{"compound": "ordered Ge0.75Si0.25", "space_group": "P-4m2, tetragonal", "system": "uniaxial strain ∥ [100]: +1.5%", "method": "Tersoff (force field)", "remark": "without LO-TO splitting", "highest Γ-point phonon frequency [1/cm]": 431}
{"compound": "ordered HgSe0.25S0.25Te0.5", "space_group": "P4/mmm, tetragonal", "method": "GGA-PBEsol", "density of states within about 0.2 eV of the Fermi energy [states/eV per atom]": 0.537}
{"compound": "VWCN", "space_group": "R3m", "system": "+2% uniaxial strain along [0001]", "method": "GGA-PBEsol", "average volume per atom [Å3/atom]": 9.7}
{"compound": "KLaTi2O6", "space_group": "P4/mmm, tetragonal", "method": "GGA-PBEsol", "calculated bandgap energy [eV]": 1.78}